According to the Wannier-Mott model (on r²SCAN's masses and permittivity), monoclinic MgAl<sub>2</sub>S<sub>4</sub> (Pc) has a binding energy of the exciton by the Wannier-Mott model of 0.187 eV and a radius of the exciton by the Wannier-Mott model of 9.3 Å.